Calculated properties

Crystal & Space group & Case & Functional & Remark & Site spin magnetisation (Voronoi-cell integration) [electrons] \\
\hline
diamond-cubic Ge & Fd$\bar{3}$m & $\mathrm{Au_{Ge}}$, at the measured lattice, charge -2, spin 1/2, about Cs symmetry, nucleus: Au with 4 Ge at 2.42 to 2.45 Å, part of the defect, 2.45 Å from the atom with the most spin & r2SCAN on HSE06 geometries & sensitive to the k-mesh & 0.164 \\